DFT results

intermetallic TiCu$_9$In$_2$ (No. 12), neutral antisite titanium on the indium sublattice (TiIn), cell size N$_{atoms}$ = 36 | HSE06 | D(E) averaged from about 0.4 eV below to about 0.4 eV above E$_F$ 0.424 states/eV per atom
intermetallic Ag$_2$Cu$_7$ (No. 12), neutral copper vacancy (VCu) (next to 4 Ag and 7 Cu), cell size N$_{atoms}$ = 27 | PBEsol | D(E) averaged from about 0.4 eV below to about 0.4 eV above E$_F$ 0.300 states/eV per atom
Ni5SiAs (P4/mmm), P substituting for As, 1 in 4 | HSE06 | D(E) averaged from about 0.4 eV below to about 0.4 eV above E$_F$ 0.380 states/eV per atom
intermetallic HfFeRhIn (No. 216) | PBEsol | D(E) averaged from about 0.4 eV below to about 0.4 eV above E$_F$ 0.444 states/eV per atom